First-principles data

1. YHf₃N₄ (P6₃/mmc), Be in an interstitial position: r2SCAN total magnetic moment of the cell with one extra Be atom relative to the pristine cell 0.00 μ_B